Simulation summary

Crystal & Space group & Functional & Energy relative to the ordered Cmcm structure [meV per atom] \\
\hline
TaSbO5 & Amm2 & revPBE & 32.43 \\